TASK gives O vacancy in the vicinity of the a-InGaZnO4/a-SiO2 interface (a-SiO2 side, 1.6 Å from interface 1, local coordination 2 Si + 1 Zn) (remark: one site in one model; a metastable level in HSE06; a nearby site is lower; a lower state of another sort isn't counted; the same calculation in HSE06 missed its lab check) an Et − Ev (+1/0), a-InGaZnO4 of 0.55 eV.
HSE06 hybrid DFT predicts that V_Ga near the a-Al2O3/a-InGaZnO4 interface (in the amorphous InGaZnO4, 0.4 Å away from interface 1) (remark: one site in one model; the glass itself may hold the carrier; the defect moves or rebonds away from this site; includes a wider rearrangement of the stack; this method missed its lab check) has an Et − Ev (+3/+1), a-InGaZnO4 of 0.66 eV.